Q: What does r2SCAN+SOC give for a neutral Sb interstitial in Pd3NiSb8 (R-3) (24-atom cell)?
A: The density of states N(E) averaged over approximately EF ± 0.4 eV is 0.378 states/eV per atom.

Q: What does DFT (LDA) give for Ti substituting for Zr in Zr2PdSb3 (P-4m2) (12.5% Ti)?
A: The density of states N(E) averaged over approximately EF ± 0.4 eV is 0.566 states/eV per atom.

Q: What does DFT-HSE06 give for Si substituting for Al (next to 10 Al, 1 Mo and 1 Ta) in TaMoCo3Al7 (P1) (1 in 21)?
A: The density of states N(E) averaged over approximately EF ± 0.4 eV is 0.412 states/eV per atom.

Task: estimate the HSEsol result for lithium replacing silver (LiAg) in Ag1 Au2 In1 Sb2 (P-4m2) (substitution level 1/4).
Answer: density of states N(E) averaged over approximately EF ± 0.4 eV 0.288 states/eV per atom

Q: What does DFT (LDA) give for TiVO4 (Pmma)?
A: The density of states N(E) averaged over approximately EF ± 0.4 eV is 0.376 states/eV per atom, the spin polarization P close to the Fermi level is 79.94 % and the maximum atom-resolved spin moment is 0.940 μ_B.

Task: estimate the PBEsol+D3(BJ) result for Mg5AgSn4 (P4/mmm) (remark: doubtful).
Answer: density of states N(E) averaged over approximately EF ± 0.4 eV 0.437 states/eV per atom

Q: What does optB86b-vdW give for arsenic replacing nickel (AsNi) in L12 trinickel silicide (substitution level 1/24)?
A: The density of states N(E) averaged over approximately EF ± 0.4 eV is 0.575 states/eV per atom.

Task: estimate the DFT-r2SCAN result for a neutral Ir vacancy (site 3 of 3) in La2Ir4Sn3Ge (P-4m2) (30-atom cell).
Answer: density of states N(E) averaged over approximately EF ± 0.4 eV 0.509 states/eV per atom

Q: What does r2SCAN-L give for cobalt replacing ruthenium (CoRu) (site 4 of 7) in Ir5 Ru7 (P3m1) (14.3% Co-doped)?
A: The density of states N(E) averaged over approximately EF ± 0.4 eV is 0.982 states/eV per atom, the spin polarization P close to the Fermi level is 0.85 %, the total spin moment per cell is 1.367 μ_B and the maximum atom-resolved spin moment is 1.395 μ_B.

Task: estimate the DFT-r2SCAN result for Cu substituting for Au in Ni3AuC (Pm-3m) (1 in 8).
Answer: density of states N(E) averaged over approximately EF ± 0.4 eV 0.773 states/eV per atom, spin polarization P close to the Fermi level -10.47 % and maximum atom-resolved spin moment 0.206 μ_B

Task: estimate the r2SCAN+D3(BJ)-ATM+SOC result for vanadium replacing titanium (site 3 of 4) in Hf1 N8 Ti4 Zr3 (R3m) (8.33% V-doped).
Answer: density of states N(E) averaged over approximately EF ± 0.4 eV 0.380 states/eV per atom

Q: What does DFT-HSE06 give for gold replacing ruthenium (AuRu) in B1 Ca1 Ru2 Zn2 (P4/mmm) (substitution level 1/8)?
A: The density of states N(E) averaged over approximately EF ± 0.4 eV is 0.286 states/eV per atom.

Task: estimate the mBEEF result for a neutral V-on-Ir antisite in V6IrAl (Pm-3) (32-atom cell).
Answer: density of states N(E) averaged over approximately EF ± 0.4 eV 0.889 states/eV per atom

Q: What does HSE06+D3(BJ) give for phosphorus replacing tellurium (PTe) in Pt1 Te1 (R-3m) (substitution level 1/26)?
A: The density of states N(E) averaged over approximately EF ± 0.4 eV is 0.361 states/eV per atom.

Q: What does r2SCAN+D3(BJ) give for Bi1 Mg5 Rh6 (C2/m)?
A: The density of states N(E) averaged over approximately EF ± 0.4 eV is 0.334 states/eV per atom.

Q: What does r2SCAN+SOC give for a neutral Zn-on-Al antisite (4-fold site) in La2Pd4ZnAl3 (C222) (30-atom cell)?
A: The density of states N(E) averaged over approximately EF ± 0.4 eV is 0.652 states/eV per atom.

Q: What does DFT-HSE06 give for Fe4 Ru1 Si7 (Amm2) (large pair separation)?
A: The density of states N(E) averaged over approximately EF ± 0.4 eV is 0.349 states/eV per atom.

Task: estimate the DFT-r2SCAN result for a neutral tungsten vacancy (VW) in Nb1 W4 Zr1 (F-43m) (24 atoms per supercell).
Answer: density of states N(E) averaged over approximately EF ± 0.4 eV 0.605 states/eV per atom

Q: What does r2SCAN+SOC give for silver replacing scandium (AgSc) in discandium carbide (Sc₂C) (P-3m1) (substitution level 1/18)?
A: The density of states N(E) averaged over approximately EF ± 0.4 eV is 0.636 states/eV per atom.

Task: estimate the HISS result for neutral antisite silver on the palladium sublattice (AgPd) in Ag3 Pd1 (P6₃/mmc) (24 atoms per supercell).
Answer: density of states N(E) averaged over approximately EF ± 0.4 eV 0.184 states/eV per atom

Q: What does HSEsol give for a neutral rhodium vacancy (VRh) (4-fold site) in As4 Ca1 Rh6 (P-6m2) (33 atoms per supercell)?
A: The density of states N(E) averaged over approximately EF ± 0.4 eV is 0.342 states/eV per atom.

Q: What does DFT-HSE06 give for a neutral gold vacancy (VAu) in Au1 La2 Pt1 Zn4 (Amm2) (32 atoms per supercell)?
A: The density of states N(E) averaged over approximately EF ± 0.4 eV is 0.468 states/eV per atom.

Task: estimate the DFT (LDA) result for Ta4Ti2SnPb (C2).
Answer: density of states N(E) averaged over approximately EF ± 0.4 eV 1.160 states/eV per atom

Q: What does SG4 give for Hf1 Si2 Ta2 Ti1 (Fmm2)?
A: The density of states N(E) averaged over approximately EF ± 0.4 eV is 0.532 states/eV per atom and the mixing energy relative to TiTaSi and HfTaSi in the I4/mmm structure is 11.37 meV/atom.